AlBCO, sheet; PW91; lowest optical phonon at the zone centre (negative if imaginary): 125.4 cm⁻¹
pyrite-type CdS2 in Pa-3; PET-MAD-S 1.6 (machine-learned potential); lowest optical phonon at the zone centre (negative if imaginary): 55.75 cm⁻¹
wurtzite CdSe, uniaxially strained by -1% along [0001]; PBEsol+D3(BJ); lowest optical phonon at the zone centre (negative if imaginary): 20.61 cm⁻¹
ordered Hf0.5Zr0.5O2 in C2/m, lattice fixed to that of HfTiO4; DFT (PBEsol); lowest optical phonon at the zone centre (negative if imaginary): -104.6 cm⁻¹